Computed values

Σ3 (441)/(225)[1-10] asymmetric tilt GB in B1-MgO by r2SCAN (remark: not checked against measurements) => interfacial work of separation 3.85 J/m²
fragmentation of gas-phase MgI(NH2)⁺ to NH2⁺ and neutral MgI by ωB97M-V//ωB97X-D3(BJ) (remark: not checked against measurements) => energy change on dissociation at 0 K 5.86 eV
gas-phase reaction SbCl2(NHtBu) → SbCl2 + NHtBu by a collision-limit estimate on CCSD(T)//PBE0-D3(BJ) (remark: not checked against measurements) => maximum possible log10 k∞ at 200 °C, k∞ in s⁻¹ -9.8, maximum possible log10 k∞ at 300 °C, k∞ in s⁻¹ -4.6, maximum possible log10 k∞ at 400 °C, k∞ in s⁻¹ -1.0
interstitial H in non-crystalline In-Ga oxide of metal ratio In:Ga = 1:5, number of atoms: 180, sample index: 2 by HSE06 (relaxed in HSE06) (remark: a learned potential made the glass; the activation energy is too high, to judge by measurements) => migration energy for long-range transport measured from the global-minimum site, charge state +1 1.36 eV
clean copper (111) surface, reaction HfCl4 → HfCl3* + Cl* at a full inhibitor layer of 2,2,6,6-tetramethyl-3,5-heptanedione (enol) (bound by Hthd → C11H19O2* + ½ H2; 1.3 per nm²), less one molecule per cell,, 1.48 nm² periodic slab model by r2SCAN+rVV10 (remark: not checked against measurements) => transition-state energy referenced to the reactants at infinite separation -1.38 eV, activation barrier from the adsorbed state 0.13 eV, ΔE‡ shift of the TS level by the inhibitor (inhibited − uninhibited, best site on each) -0.27 eV, reaction energy to the adsorbed products, relative to the separated reactants -1.49 eV
amorphous Ga-Zn oxide (Ga:Zn = 1:5), Zn atom (bonded to 4 O; 3.82 Å from the defect) at an O vacancy (charge +2; the missing O was bonded to 4 Zn; nearest metals Zn at 2.3 Å, Zn at 2.7 Å, Zn at 2.8 Å, Zn at 3.4 Å and Zn at 3.7 Å) by r2SCAN (remark: such values missed their lab check; a learned potential made the glass) => ⁶⁷Zn quadrupole coupling constant (C_Q) -26.1 MHz, EFG asymmetry parameter η 0.75
clean ruthenium (0001) surface, reaction TaCl5 → TaCl4* + Cl*, 1.01 nm² periodic slab model by r2SCAN+rVV10 => Bader net atomic charge of the reacting Ru at the saddle point -0.22 e, Bader net atomic charge of the reacting Ta at the saddle point 2.02 e, Bader net atomic charge of the reacting Cl at the saddle point -0.52 e
Ta in Im-3m, jump of one solute Sb atom into a neighboring Ta vacancy, 2.86 Å jump with fractional vector 0.5, 0.5, 0.5 by r2SCAN (remark: not checked against measurements) => saddle-point energy relative to the initial state 0.73 eV
amorphous In-Ga-Zn oxide (In:Ga:Zn = 1:3:6), In atom (neighbours O at 2.03, 2.08, 2.19, 2.46, 2.48 and 2.50 Å; nearest metal Ga at 3.16 Å), defect-free, quenched sample 4 by r2SCAN (remark: not checked against measurements; a learned potential made the glass) => initial-state In 1s core-level binding energy shift relative to the In average in the defect-free film 0.45 eV
glassy Y2Si2O7, reaction Si-O + H2O → Si-OH + H-O of one molecule with one Si-O bond, one typical bond, r(Si–O) = 1.64 Å, CN(attacked Si) = 4 O, CN(leaving O) = 1 Si + 2 Y, θ at O = 97°, 124° relative to the bond by r2SCAN+rVV10 (remark: a learned potential made the glass; other bonds change too; the highest of 2 saddles; a higher saddle may lie on the way) => ΔE_ZPE at the TS (vs. free gas + empty glass) 0.06 eV
gas-phase reaction InCl2(NHMe) → InCl2 + NHMe by PBE0-D3(BJ) (remark: not checked against measurements) => bond dissociation enthalpy at 298 K 240.0 kJ mol⁻¹, entropy of reaction, ΔS_rxn (T = 298 K, P = 1 bar) 168 J/(mol K)
a (110) superlattice of rock-salt MgO and BeO, 2 and 1 cation planes in turn, stress-free, space group P21/m by PBEsol (remark: not checked against measurements) => calculated band gap Eg 4.48 eV
free-standing (100) slab of polar orthorhombic (Pca21) ZrO2 with 2 cation layers, bulk P along [001], H2O surface density of 2 per 26 Å² on each of the two faces by PBEsol on r2SCAN+rVV10 geometries (remark: the same calculation in r2SCAN+rVV10 missed its lab check; rough, as the bare film leaves this phase) => reaction energy per H2O taken up by the bare film (negative if exothermic) -1.183 eV
interstitial H in non-crystalline In-Ga oxide of metal ratio In:Ga = 1:2, number of atoms: 180, sample index: 6 by HSE06 (remark: a learned potential made the glass; the activation energy is too high, to judge by measurements) => migration energy for long-range transport measured from the global-minimum site, charge state +1 1.25 eV
Ga-P bond breaking by H2O in the water-solvated Ga(OH)2(H2O)-PH2 cluster model of GaP, extra explicit H2O: 2, medium: pure water, reaction: hydrolysis by PBE0-D3(BJ)/SMD//B3LYP-D4 (remark: this method missed its lab check; the metal has fewer neighbors than in many solids, so may react far more easily than its film; the metal may hold too few waters; ωB97M-V's barriers on metals are below measured ones) => maximum Gibbs energy rise from the reactants or any minimum to a later transition state at 25 °C 57.8 kJ mol⁻¹, common logarithm of the transition-state theory (TST) rate per bond per second in pure water at 25 °C 2.7
gas-phase dissociative electron attachment e⁻ + Te(iPr)Cl → TeCl⁻ + iPr by PBE0-D3(BJ)//ωB97X-D3(BJ) (remark: not checked against measurements) => reaction threshold energy from thermochemistry at 0 K -0.21 eV